DFT results

Ge1 Mg1 O4 Zn1 (P4122, tetragonal) by HSE -> net magnetic moment μ 0.00 μ_B/atom
N4 O3 Sc7 (R3, rhombohedral) by r²SCAN -> net magnetic moment μ 0.00 μ_B/atom
Ca24Mg7PdO32 (C2/m) by PBE0 -> net magnetic moment μ 0.00 μ_B/atom
Al1 P1 S4 (I-4, tetragonal) by HSE -> net magnetic moment μ 0.00 μ_B/atom
Ba4 Mn4 Mo1 O28 P7 (P1, triclinic) by r2SCAN+U (remark: the magnetic order is undecided) -> net magnetic moment μ 0.20 μ_B/atom
O5 Sb2 (Pccn, orthorhombic) by HSE -> net magnetic moment μ 0.00 μ_B/atom
wolframite-type ZnMoO4 by HSE -> net magnetic moment μ 0.00 μ_B/atom
AgCu4ZnO8 (I-4m2) by r²SCAN -> net magnetic moment μ 0.00 μ_B/atom